Simulation summary

orthorhombic ordered Sn₀.₂₅Si₀.₂₅Ge₀.₅ in Pmc2₁, orthorhombic by r2SCAN+SOC → calculated E_LUMO − E_HOMO 0.043 eV
triclinic AgPS₄ in P1̄, triclinic, neutral Ag vacancy (V_{Ag}) (site 2 of 2), supercell size: 36 atoms by HISS → calculated E_LUMO − E_HOMO 1.524 eV, cell spin magnetic moment 1 Bohr magnetons, largest atomic spin magnetic moment 0.263 Bohr magnetons
åkermanite-type Sr₂CuSi₂O₇ by HSE06 → calculated E_LUMO − E_HOMO 3.712 eV, largest atomic spin magnetic moment 0.786 Bohr magnetons
Sr3SiCl2 in C2/m by PBEsol → calculated E_LUMO − E_HOMO 0.000 eV
trigonal Na₃Bi in P3̄c1, trigonal, Si-for-Bi substitution (Si_{Bi}), 1 out of 6 by HSE06 → calculated E_LUMO − E_HOMO 0.000 eV, cell spin magnetic moment 1 Bohr magnetons
monoclinic Hg₁₄Zn₂AsTe₁₅ in Cm, monoclinic by r2SCAN → calculated E_LUMO − E_HOMO 0.000 eV
Ga3AlAs2Sb2 in P1, Sn substituting for Ga (site 2 of 3), 1 in 12 by PBEsol → calculated E_LUMO − E_HOMO 0.000 eV
Hf3TiTe8, As substituting for Te (next to 3 Hf) in a sheet, 1 in 24 by PBEsol → calculated E_LUMO − E_HOMO 0.000 eV